DFT results

Within HSE, Cu substituting for Au in Heusler ZrAu2In (space group Fm-3m) (1 in 16) is found to have an electronic density of states near the Fermi level (within about 0.4 eV) of 0.278 states/eV per atom.

Within HSE, Ba2Ag4Bi3Sb (space group C222) is found to have an electronic density of states near the Fermi level (within about 0.4 eV) of 0.282 states/eV per atom.

Sb replacing S (site 2 of 6) in NbWS3Se (space group P3m1) (1-in-24 replacement) was studied in DFT-LDA (remark: doubtful: the cells may differ in a second way, such as a distortion that only some of them made, so their differences needn't come from the stated change), where its electronic density of states near the Fermi level (within about 0.4 eV) equals 0.471 states/eV per atom.

Within r²SCAN, a neutral vacancy on the Pt sublattice (site 3 of 4) in Pt9AlSn2 (space group P4/mmm) (24-atom supercell) is found to have an electronic density of states near the Fermi level (within about 0.4 eV) of 0.428 states/eV per atom.

Within HSE, a neutral Pt-on-S antisite (site 2 of 4) in NbSnPt2S8 (space group C2/m) (24-atom cell) (remark: doubtful: the average over energy may be far from the value at the Fermi level itself, and can even change the other way) is found to have an electronic density of states near the Fermi level (within about 0.4 eV) of 0.139 states/eV per atom.

Within r²SCAN, Ga replacing Sn (8-fold site) in Sr2AgSn5 (space group I4mm) (1-in-20 replacement) is found to have an electronic density of states near the Fermi level (within about 0.4 eV) of 0.375 states/eV per atom.

Within vdW-DF-cx, HfTa2NbN4 (space group P3m1) is found to have an electronic density of states near the Fermi level (within about 0.4 eV) of 0.236 states/eV per atom.

A neutral vacancy on the Zr sublattice (site 5 of 5) in Zr4CN3 (space group P-1) (32-atom supercell) was studied in GGA-PBEsol, where its electronic density of states near the Fermi level (within about 0.4 eV) equals 0.239 states/eV per atom.

Hf4Cu4Ge2Si2Bi3Sb (space group Fmm2) was studied in r²SCAN, where its electronic density of states near the Fermi level (within about 0.4 eV) equals 0.255 states/eV per atom and its excess enthalpy over a mechanical mixture of P-4m2 Hf2Cu2GeSiSb2 and P-4m2 Hf2Cu2GeSiBi2 equals 1.979 meV atom⁻¹.

Ti2Ta2Co (space group I4/mmm) was studied in BEEF-vdW (remark: doubtful: the average over energy may be far from the value at the Fermi level itself, and can even change the other way), where its electronic density of states near the Fermi level (within about 0.4 eV) equals 1.131 states/eV per atom.

Sn replacing Ge (3-fold site) in Ca3Pt2Rh2Ge4 (space group C2/m) (1-in-12 replacement) was studied in HSE, where its electronic density of states near the Fermi level (within about 0.4 eV) equals 0.311 states/eV per atom.

Experimentally, Fe3Si (Fm-3m) has an ordered moment of 2.23 μB (DO3, for Fe, D site, 8 nearest Fe neighbours, neutron diffraction). Within WC, D03 Fe3Si is found to have an electronic density of states near the Fermi level (within about 0.4 eV) of 0.932 states/eV per atom, a spin polarization near E_F of 24.92 % and a maximum local spin moment of 2.373 μB.